DFT results

TaNb3C2 (space group Pmc2_1) by AM05 (remark: doubtful: it includes the strain energy of another functional's geometry) => ΔE_mix vs. Pnma Nb2C and Pnma Ta2C 6.155 meV per atom